First-principles data

Formula, Symmetry, Case, Theory, Remark, Result
ordered In0.75Ga0.25Se0.75S0.25, P3m1, "neutral Ga monovacancy (VGa), 32-atom cell, chemical potentials of the pure elements", r2SCAN+D3(BJ), -, defect formation energy 2.56 eV
Mg2CdZn2O5, R3m, -, HSEsol, -, computed maximum bandgap in the neighbourhood of the Fermi energy 2.005 eV; computed occupied-unoccupied gap 2.005 eV
MnFeGe2, P21, "(100) surface, 4.6 Å film", DFT-PBE, -, mean density of states in a window of roughly ±0.2 eV centred on E_F 0.718 states/eV per atom; electron spin polarization in an energy window around E_F -31.07 %; largest local spin magnetic moment μ_spin 2.681 μB
ReSSe, P-1, "Cl incorporated on the S sublattice (ClS) (site 1 of 2), Cl doping level: 8.33%", PBE+D3(BJ), -, a 6.475 Å; lattice constant b 6.587 Å; lattice parameter c 6.945 Å; average distance from the dopant site to its 3 nearest neighbors 2.562 Å; atomic volume change ΔΩ/Ω_0 0.485 %
Mn2FeO6, Cmce, "sheet, 1 layer", DFT (LDA), not the ground state, work function Φ 7.54 eV
ordered CuIn0.5Al0.5Se2, I-4, "neutral In monovacancy (VIn), 32-atom cell, chemical potentials of the pure elements", PET-MAD-S 1.6+D3(BJ) (machine-learned potential), -, defect formation energy 2.61 eV
CuPt-ordered GaP0.5As0.5, -, "Pb incorporated on the Ga sublattice (PbGa) (next to 3 As and 1 P), substituted fraction x = 1/14", DFT-PBE, -, a 4.023 Å; lattice parameter c 19.73 Å; average distance from the dopant site to its 4 nearest neighbors 2.719 Å; atomic volume change ΔΩ/Ω_0 3.636 %
alpha-molybdenum disilicide, I4/mmm, "(1 1 0) facet, slab thickness = 11.3 Å", DFT-PBEsol, -, mean nearest-neighbour distance 2.544 Å; slab thickness between the outermost nuclei 9.008 Å; smallest interatomic separation 2.503 Å